a Si dangling bond (backed by three O) near the interface of SiO2 on Si0.75Ge0.25(001) strained to Si (3.6 Å into the amorphous SiO2 from interface 2, total charge 0, reaction: Si• + H2O → Si-OH + H) was studied in RPBE (remark: one path at one site in one model; the bonds that change differ from those named; the released atom ends up bonded, not free; more than one step, with one saddle converged; not checked against measurements), where its energy at the top of the minimum-energy path relative to the unreacted neutral dangling bond and isolated H$_{2}$O equals 0.57 eV. Within r²SCAN-D4//ωB97X-D3(BJ), the gas-phase abstraction Ga(C2H5)3 + CH3 → Ga(C2H4)(C2H5)2 + CH4 (remark: the same calculation in ωB97M-V missed its lab check on activation energies) is found to have a 298 K activation enthalpy for the doublet channel measured from the separated-reactant asymptote of 28.9 kJ mol⁻¹. A Zn atom (bonded to 4 O; 2.63 Å from the defect) at an O vacancy with one H 3.6 Å away (charge -1; as H on metal; the missing O was bonded to 2 In and 1 Ga; the metals nearest to the vacant site are Zn at 1.5 Å, In at 1.9 Å, Zn at 2.1 Å, Zn at 2.6 Å and Ga at 3.0 Å) in a-InGaZnO$_{4}$ (cooling rate 270 K/ps) was studied in LAK on r²SCAN geometries (remark: such values missed their lab check; a learned potential made the glass; metals trap two of the electrons, and in HSE06 such forms are almost never as stable as charge +1; includes a lasting rearrangement of the glass), where its ⁶⁷Zn quadrupolar coupling constant C_Q equals 36.2 MHz. Within rev-vdW-DF2, the reaction Ni(iPr-amd)* → Ni* + iPr-amd* on Al-terminated Ni2Al3(10-11) (iPr-amd: N,N'-diisopropylacetamidinate) is found to have a r(Ni···N) of the scissile bond in the transition structure of 4.30 angstrom, a ν‡ (magnitude of the imaginary frequency, fixed slab) of 69 cm⁻¹, a Q$_{ads}$^TS (Bader, net) of -2.86 e and a ΔE$_{ZPE}$‡ for the forward reaction of -0.05 eV. the aqueous cleavage of the Si-N bond of Si(SiH3)2(NH2)-NHSiH3 (a cluster model of silicon-rich nitride) by water (helped by H3PO4) (1 M etchant, 3 more waters treated explicitly, associative channel) was studied in ωB97M-V/SMD//B3LYP-D4 (remark: this method missed its lab check; no saddle was found, so a constrained structure stands in for it), where its ΔG‡(TS1) vs. separated reactants (Si–O formation, 25 °C) equals 18.8 kJ mol⁻¹ and its Gibbs energy ΔG of transition state 6 (silicon–nitrogen bond cleavage) at 25 °C referenced to the reactants at infinite separation equals -7.3 kJ mol⁻¹. Within r²SCAN+rVV10//rev-vdW-DF2, the reaction SiH3N(CH3)2* → SiH2N(CH3)2* + H* on Si-terminated IrSi(011) (axes b < a < c) precovered with 3.8 N(CH3)2 per nm² (cell cross-section 1.57 nm^2) (remark: the same calculation in rev-vdW-DF2 missed its lab check on clean surfaces' barriers; the layer rearranges into a higher form than its reference, and a lower one may exist; the clean surface's value is doubtful) is found to have a change in transition-state energy from the clean surface, with both energies relative to the gas of 1.26 eV. a bilayer of ZrSSe (Se-Zr-S from the bottom) on PtSe$_{2}$ in AbC AcB stacking (stacking sequence read from the bottom up, capital letters denote anions, lattice-matched by strain) was studied in DFT-LDA (remark: not checked against measurements; rough, as the gap is nearly or fully closed), where its interlayer distance between facing atomic planes equals 2.873 angstrom, its change in electrostatic potential from the bottom vacuum to the top vacuum equals 215.8 mV, its wavenumber of the rigid-layer shear mode equals 14.9 cm⁻¹ and its interlayer breathing mode of rigid layers equals 31.1 cm⁻¹. Within r²SCAN ΔSCF on r²SCAN+rVV10 geometries, a C atom (bonded to H and 2 C, and to Mo of the surface) of intact adsorbed HfCp(NMe2)3 on clean Mo(110) surface (0.89 nm⁻² coverage) (remark: its lab check passed, but had no case like this; partly dissociated, with a bond stretched by over 18%) is found to have a BE(C 1s) relative to the Fermi edge with single-line experimental calibration of 284.12 eV. The F$_{\mathrm{O}}$–Cl$_{\mathrm{O}}$ center in baddeleyite (ZrO$_{2}$) (charge +1, spin 1/2, on the O site with 3 Zr at a mean 2.09 Å and the O site with 3 Zr at a mean 2.09 Å, about C1 symmetry, nucleus: Zr with 5 O at 2.11 to 2.21 Å, 1 F at 2.30 Å and 1 Cl at 2.45 Å, with the most spin) was studied in hybrid DFT (HSE06) (remark: hardly checked against measurements for such a metal; much of the isotropic part may be the PAW potential's error; the isotropic part is numerically unsure by about 3 MHz; the orbital term is left out, and may be large; the isotropic part lacks core polarization), where its isotropic component of the ⁹¹Zr hyperfine tensor equals 90.7 MHz. Within DFT (r2SCAN), an O atom (bonded to 2 Ga and 1 Zn; 3.79 Å from the defect) at interstitial H (charge -1; as a hydroxyl; nearest metals Ga at 2.4 Å, Ga at 2.6 Å, Ga at 2.9 Å, Zn at 3.0 Å and Ga at 3.1 Å) in a-Ga-Zn-O (cation ratio Ga:Zn = 2:1) (remark: such values missed their lab check; a learned potential made the glass; metals trap two of the electrons) is found to have a ¹⁷O quadrupole coupling constant (C_Q) of 5.26 MHz and a quadrupolar asymmetry of 0.66. The etch step (*O)3Si(OH) + HCl(g) → (*O)2SiCl(OH) + *OH (HCl breaking the Si-O back bond) on a-SiO$_{2}$ slab carrying 1.4 free OH per nm² of surface (Si site with initial Si-O bond lengths of 1.62, 1.63, 1.65 and 1.66 Å, cleavage of the 1.66 Å bond, 1.45 nm² surface cell) was studied in HSE06-D3(BJ)//r²SCAN+rVV10 with a CCSD(T) cluster correction (remark: r2SCAN+rVV10 missed its lab check on barriers; one patch of a glass that a learned potential made; one site of one small amorphous model; the surface is metastable, as it has a lower form), where its activation barrier relative to the adsorbed reactants equals 1.05 eV, its E$_{TS}$ (relative to separated reactants) equals 0.68 eV and its reverse barrier height equals 2.02 eV. Within DFT (r2SCAN), an O atom (bonded to 2 In and 2 Zn; 3.84 Å from the defect) at an O vacancy with one H 4.0 Å away (charge -1; as H on metal; the missing O was bonded to 4 Zn; the metals nearest to the vacant site are In at 1.9 Å, Zn at 2.0 Å, Zn at 2.0 Å, Zn at 2.0 Å and In at 3.2 Å) in a-In-Zn-O (cation ratio In:Zn = 1:5) (remark: not checked against measurements; a learned potential made the glass; it may ionize in a larger cell; metals trap two of the electrons, and in HSE06 such forms are almost never as stable as charge +1; without the cell's charged background, about 0.2 eV higher per unit of positive charge; with the core hole its sign may differ) is found to have an O 1s binding energy shift without final-state effects, relative to the O average in the defect-free film of -0.26 eV and an initial-state contribution to the O 1s binding energy shift, referenced to the same atom with no defect present of -0.55 eV.